First-principles data

Q: What does r²SCAN+rVV10 give for the etch step CHF3(g) → CF (on 3 Ta) + F (on 1 Ta) + F (on 3 Ta) + H (on 1 Ta), where that H hasn't left its own atom, but only leans on the surface (CHF3 breaking its C-F bond) on clean tantalum-terminated θ-TaN(0001) surface (in-plane supercell area: 0.89 nm2) (remark: a structure isn't fully relaxed; the surface is metastable, as it has a lower form)?
A: The q_TS(Ta) of the reacting atom (Bader) is 0.89 e, the q_TS(C) of the reacting atom (Bader) is 1.65 e and the q_TS(F) of the reacting atom (Bader) is -0.71 e.

Q: What does r²SCAN+rVV10 give for the reaction O-Ta(NMe2)4* + H2O → O-Ta(NMe2)3(OH)* + HNMe2 (co-reactant's ligand exchange; following O-H* + Ta(NMe2)5 → O-Ta(NMe2)4* + HNMe2; the grafted Ta is bonded to one O of the surface) on hydroxylated hexagonal La2O3(0001) at a coverage of 10.0 OH per nm² (1.20 nm² simulation cell)?
A: The Bader atomic charge Q(Ta) of the reacting atom in the transition-state structure is 2.77 e, the Bader atomic charge Q(N) of the reacting atom in the transition-state structure is -1.23 e, the Bader atomic charge Q(O) of the reacting atom in the transition-state structure is -1.23 e and the Bader atomic charge Q(H) of the reacting atom in the transition-state structure is 0.55 e.